First-principles data

compound  system  theory  remark  bulk-referenced IP of the surface with the higher vacuum energy [eV]  bulk-based ionization potential (IP) of the surface with lower E$_{vac}$ [eV]
free-standing (100) slab of polar orthorhombic (Pca21) ZrO$_2$ with 6 cation layers  polar axis c, with 3 H2O taken up on each face per 26 Å² cell  r²SCAN+rVV10  the same calculation in HSE06 missed its lab check; some molecules are loosely bound and turn easily; sensitive to the arrangement of H; the k-mesh can miss a band edge  6.57  6.52